Calculated properties

Pd$_8$Pt$_2$In in #12
functional: DFT (r2SCAN)
hyperbolic bandwidth: 0.00 eV
average interband contribution to Im(ε) in the 800–2500 nm range: 62

ScIr$_4$B$_4$ in #137
functional: DFT (r2SCAN)
d$_{NN}$(B–B): 1.85 angstrom
first-neighbor distance r(Ir–B): 2.19 angstrom
first-neighbor distance r(Sc–Ir): 2.89 angstrom

C$_{11}$H$_{18}$O$_4$ in #4
functional: r2SCAN+rVV10
m$_e$*[010]: 3.8 m_0
m$_e$* at 3° from a: 27 m_0
electron effective mass at 3° from the normal to the ab plane: 39 m_0

Nb$_3$W$_2$Mo$_2$ in #166
functional: DFT (r2SCAN)
bare plasma frequency ω$_{pl}$: 6.90 eV
Fermi velocity v$_F$ (rms): 7.92 ×10⁵ m/s
electrical resistivity times electron MFP: 8.59 ×10⁻¹⁶ Ω m²
lowest plasma frequency ω$_p$: 6.58 eV
maximum Drude plasma frequency: 7.05 eV
product of resistivity and electron mean free path along the most favourable axis: 8.43 ×10⁻¹⁶ Ω m²

Tl$_3$Mg$_2$CoF$_9$ in #164
functional: r2SCAN+U
average QTAIM charge of Tl: 0.88 e
average QTAIM charge of Mg: 1.80 e
average QTAIM charge of Co: 1.55 e
average QTAIM charge of F: -0.86 e

Ca$_3$As$_4$ in #43
functional: r2SCAN+rVV10
formation energy from the elements: -1.1 eV atom⁻¹

Co$_2$SiP in #14
functional: DFT (r2SCAN)
average volume per atom: 11 A^3/atom

CaLa$_5$P$_6$ in #12
functional: r2SCAN+rVV10
partial DOS of Ca 3d states at E$_F$ per eV and Ca atom: 0.19
partial DOS of La 5d states at E$_F$ per eV and La atom: 0.16
partial DOS of La 4f states at E$_F$ per eV and La atom: 0.12
partial DOS of P 3p states at E$_F$ per eV and P atom: 0.92

ZnCrTiS$_4$ in #74
functional: DFT (r2SCAN)
3p orbital population per S atom (occupied states): 4.8
centroid of the occupied S 3p PDOS (E$_{VBM}$ = 0): -3.98 eV

CmTeCl in #129
functional: r2SCAN+rVV10
formation energy from the elements: -2.0 eV atom⁻¹

Cs4CaMg3F12 in R-3m
functional: DFT (r2SCAN)
average electron effective mass: 0.46 m_0

Rh$_3$PtBi$_4$ in #10
functional: DFT (r2SCAN)
first-neighbor distance r(Rh–Bi): 2.76 angstrom
first-neighbor distance r(Rh–Pt): 2.83 angstrom

Y$_6$As$_2$P$_3$S in #12
functional: DFT (r2SCAN)
D(E$_F$): 0.16 per eV per atom

SrNpN$_3$ in #12, 237Np Mössbauer spectroscopy
functional: DFT (r2SCAN)
⟨δ⟩ relative to NpAl$_2$: -68 mm/s

IrB$_3$ in #187
functional: DFT (r2SCAN)
absorptive part of the interband relative permittivity at 0.5 eV: 42
absorptive part of the interband relative permittivity at 0.75 eV: 16
absorptive part of the interband relative permittivity at 1 eV: 7.3
absorptive part of the interband relative permittivity at 1.25 eV: 5.4
absorptive part of the interband relative permittivity at 1.5 eV: 4.5
absorptive part of the interband relative permittivity at 2 eV: 4.8

HfNiZn in #189
functional: DFT (r2SCAN)
first-neighbor distance r(Ni–Zn): 2.43 angstrom
first-neighbor distance r(Hf–Ni): 2.67 angstrom

Fe$_4$Ni$_5$Zn in #47
functional: DFT (r2SCAN)
bare plasma frequency ω$_{pl}$: 6.22 eV
Fermi velocity v$_F$ (rms): 5.72 ×10⁵ m/s
electrical resistivity times electron MFP: 8.76 ×10⁻¹⁶ Ω m²
lowest plasma frequency ω$_p$: 5.27 eV
maximum Drude plasma frequency: 6.90 eV
product of resistivity and electron mean free path along the most favourable axis: 6.30 ×10⁻¹⁶ Ω m²

VPd$_5$Pt$_2$ in #55
functional: DFT (r2SCAN)
density of states at the Fermi level with spin-orbit coupling: 0.96 per eV per atom

ThSc2 in R-3m
functional: DFT (r2SCAN)
absorptive part of the interband relative permittivity at 0.5 eV: 88
absorptive part of the interband relative permittivity at 0.75 eV: 54
absorptive part of the interband relative permittivity at 1 eV: 46
absorptive part of the interband relative permittivity at 1.25 eV: 38
absorptive part of the interband relative permittivity at 1.5 eV: 30
absorptive part of the interband relative permittivity at 2 eV: 31

Sc$_2$MgSi$_2$ in #127
functional: DFT (r2SCAN)
average interband contribution to Im(ε) in the 800–2500 nm range: 23

GdHICl in #186
functional: hybrid DFT (HSE06)
calculated electronic band gap: 4.3 eV

Sc2NiGeSi in C2/m
functional: DFT (r2SCAN)
magnitude of C$_Q$(Ge): 47.2 MHz
maximum germanium nuclear quadrupole resonance (NQR) frequency: 7.74 MHz
zz component of the Si electric-field-gradient tensor in its principal axis system: 2.52 ×10²¹ V/m²
η of the EFG at Si: 0.96

TaVO$_5$ in #14
functional: DFT (r2SCAN)
b-axis hole mass m$_h$,b: 1.4 m_0
m$_h$ at 3° to [001]: 5.1 m_0
hole effective mass at 3° from the normal to the bc plane: 19 m_0

BaAgBiTe$_3$ in #11
functional: r2SCAN+rVV10 shifted to the HSE06 gap
refractive index in the long-wavelength limit: 3.31
electronic contribution to the dielectric constant: 11.0
RI at 589 nm: 4.33
double refraction at long wavelengths: 0.172
birefringence at 589 nm: 0.547
optical absorption edge at 1 μm⁻¹ (direct transitions only): 1.91 eV

BaMg$_6$Zn$_4$ in #187
functional: DFT (r2SCAN)
formation energy from the elements: -0.1 eV atom⁻¹

LiInWF$_6$ in #15
functional: r2SCAN+U shifted to the HSE06 gap
calculated absorption threshold measured from the band-gap energy: 0.07 eV
optical absorption edge at 10 μm⁻¹ (direct transitions only): 4.08 eV
direct absorption coefficient at 589 nm: 0.11 per μm
ideal solar cell efficiency for a 0.5 μm thick absorber with direct absorption only: 8.1 %

Sc$_2$Pt$_3$Zn$_2$ in #12
functional: DFT (r2SCAN)
shear modulus: 39.2 GPa
tensile modulus: 106 GPa
Poisson's ratio (μ): 0.35
mass per unit volume: 11.4 g cm⁻³
incompressibility K: 112 GPa
universal anisotropy index (5G_V/G$_R$ + K$_V$/K$_R$ − 6): 1.7

B2 FeSi
functional: DFT (r2SCAN)
D(E$_F$): 0.13 per eV per atom

UAc3S7 in Cmcm, orthorhombic
functional: r2SCAN+rVV10
first-neighbor distance r(U–S): 2.60 angstrom
first-neighbor distance r(Ac–S): 2.89 angstrom

orthorhombic Y(CO$_3$)(OH)
functional: r2SCAN with spin–orbit coupling
valence-band spin splitting: 0.00 meV
conduction-electron spin splitting: 7 meV

YAgGa in Imm2
functional: DFT (r2SCAN)
remark: metallic, and in good metals electrons carry most of the heat
ratio of bulk to shear moduli (K/G): 1.76
longitudinal sound velocity v$_L$: 4.57 km s⁻¹
shear wave velocity: 2.60 km s⁻¹
mean sound speed: 2.89 km s⁻¹
θ$_D$: 312 K
κ$_{min}$: 0.72 W/(m K)

Rb$_2$IrH$_7$ in #15
functional: r2SCAN shifted to the HSE06 gap
refractive index in the long-wavelength limit: 1.72
electronic contribution to the dielectric constant: 2.94
RI at 589 nm: 1.75
double refraction at long wavelengths: 0.022
birefringence at 589 nm: 0.028
Abbe no.: 33